DFT results

At the r2SCAN+rVV10 with independent particles and HSE06's gap, where absorption reaches 1 per μm level, PtBrCl2 (space group C2/m) (remark: by direct transitions alone, 0.52 eV above the indirect gap) shows a threshold energy hν for an absorption coefficient of 1 per micron of 1.70 eV.

When Al3ClNa4O12Si3 (P-43n) is measured, the density is 2.29 g/cm³ (sodalite). At the r2SCAN level, Al$_{3}$ClNa$_{4}$O$_{12}$Si$_{3}$ (space group P$\bar{4}$3n) shows a density of 2.31 g/cm^3, a decomposition energy (negative if stable) of -20 meV/atom and an energy of cohesion of 5.72 eV/atom.